First-principles data

Compound, Symmetry, Functional, Remark, Result
Na₃LiSr₂O₄, Cm, B3PW91, doubtful: it includes the strain energy of another functional's geometry, excess enthalpy over a mechanical mixture of P-3m1 Na₂SrO₂ and P-3m1 Li₂SrO₂ 20.27 meV atom⁻¹
Ba2Sc2O5, P4/mmm, r²SCAN+D3(BJ), -, formation energy from the elements -3.5 eV atom⁻¹